{"formula": "YScCS", "sg": "P63mc, #186", "case": "(11-20) surface plane, 8.9 Å film", "xc": "GGA-PBEsol", "IP [eV]": 3.6}
{"formula": "V2Ti2O7", "sg": "P-1", "case": "(010) surface, 15.0 Å film", "xc": "r²SCAN", "IP [eV]": 5.5}
{"formula": "RbPS3", "sg": "Immm, #71", "case": "(110) surface plane, 21.4 Å film", "xc": "TASK", "IP [eV]": 5.4}
{"formula": "Y5SbBi4", "sg": "Immm, #71", "case": "(100) surface plane, 4.4 Å film", "xc": "HSE", "IP [eV]": 4.5}
{"formula": "Hf3TiS8", "sg": "R-3m, #166", "case": "freestanding sheet, 1 layer", "xc": "HSEsol+SOC", "IP [eV]": 6.8}
{"formula": "Na2Li2SrP2", "sg": "R-3m, #166", "case": "(11-20) surface plane, 6.6 Å film", "xc": "GGA-PBEsol", "IP [eV]": 3.5}
{"formula": "NbSe2Cl2", "sg": "P-1, #2", "case": "freestanding sheet, 2 layers", "xc": "TASK", "IP [eV]": 5.4}
{"formula": "MgCd3STe3", "sg": "P3m1", "case": "(11-20) surface, 8.9 Å film", "xc": "mBEEF", "IP [eV]": 5.9}
{"formula": "BaCaO2", "sg": "Pnma, #62", "case": "(010) surface plane, 5.5 Å film", "xc": "HSEsol", "IP [eV]": 3.4}
{"formula": "BeCd3Te4", "sg": "I-42m, #121", "case": "(100) surface plane, 9.4 Å film", "xc": "WC", "IP [eV]": 5.3}
{"formula": "AgCuIn2Te4", "sg": "I-42m, #121", "case": "(100) surface plane, 15.8 Å film", "xc": "HSE", "IP [eV]": 5.7}
{"formula": "alpha-strontium uranate", "case": "(11-20) surface plane, 5.8 Å film", "xc": "GGA-PBEsol", "IP [eV]": 4.7}